Computed values

formula	case	theory	remark	result
ZB GaAs	defect pair of Be substituting for Ga and an As vacancy (Be_Ga–V_As), defect charge of 0	r²SCAN	such values missed their lab check; one k-point can split like atoms by about 0.3 eV	As 3d core-electron binding energy shift ΔCEBE referenced to defect-free bulk (initial-state model, mean of 3 atoms at a distance of 2.8 Å from the defect centre) -0.23 eV; As 3d core-electron binding energy shift ΔCEBE referenced to defect-free bulk (initial-state model, mean of 2 atoms at a distance of 4.0 Å from the defect centre) 0.04 eV; As 3d core-electron binding energy shift ΔCEBE referenced to defect-free bulk (initial-state model, mean of 2 atoms at a distance of 4.2 Å from the defect centre) -0.08 eV; As 3d core-electron binding energy shift ΔCEBE referenced to defect-free bulk (initial-state model, mean of 2 atoms at a distance of 4.3 Å from the defect centre) 0.19 eV
supported Re_6 cluster on a single layer of MoTe2	most favorable adsorption geometry found, cluster unreacted with the surface	GGA-PBEsol	the same calculation in r2SCAN+rVV10 missed its lab check; rests on an intact structure that is metastable against reacting with the surface	E_f/atom, referenced to the bulk metal 3.14 eV; average energy per atom needed to remove all atoms of the cluster from the surface to vacuum as free atoms 5.65 eV; E_4 + E_2 − E_N (adsorbed clusters, N the total number of atoms) 6.58 eV; E_3 + E_3 − E_N (adsorbed clusters, N the total number of atoms) 7.18 eV
α-cristobalite SiO2(101) at a single-silanol coverage of 4.9 groups/nm²	etch step (*O)SiF3 + HF(g) + MeOH(g) → *OH + CH3OH(g) + SiF4(g) (HF breaking the last Si-O back bond, with MeOH as the proton's relay; once the site has reacted with 2 HF), supercell cross-section 1.63 nm²	transition-state theory on RPBE//r2SCAN+rVV10	r2SCAN+rVV10 missed its lab check on barriers; the saddle may be that of another motion; this method's largest rise lies between other states	decadic logarithm of the barrier-crossing rate constant in s⁻¹ from the adsorbed state at 25 °C -4.8; decadic logarithm of the barrier-crossing rate constant in s⁻¹ from the adsorbed state at 250 °C 2.2
amorphous In-Zn oxide (In:Zn = 1:3)	O atom (bonded to 1 In and 3 Zn; 2.78 Å from the defect) at interstitial H (charge +1; as a hydroxyl; nearest metals Zn at 2.4 Å, Zn at 2.5 Å, In at 2.6 Å, In at 2.9 Å and Zn at 2.9 Å)	LAK on r2SCAN geometries	such values missed their lab check; a learned potential made the glass; includes a lasting rearrangement of the glass	C_Q(¹⁷O) 2.40 MHz